Compound & System & Method & Remark & Result \\
\hline
gallium(III) nitride (GaN) & Os on the Ga site (OsGa), total magnetic moment 1 μB for q = +2 and 0 μB for q = +1 & DD-r²SCAN & from an extrapolated curve; such barriers missed their lab check, and real ones can be far lower & classical hole trapping barrier from configuration-coordinate potential energy curves, defect charge +1 before capture 0.28 eV \\
silicon (Si) & Sc on a lattice site (ScSi), overall spin moment 0 μB when the defect charge is +1, 1 μB when it is 0, metastable arrangement when it is +1 & DD-r²SCAN & one charge would lose its carrier to a band; the carrier changes its orbital on the way; such barriers missed their lab check, and real ones can be far lower & classical hole trapping barrier from configuration-coordinate potential energy curves, defect charge 0 before capture 0.10 eV \\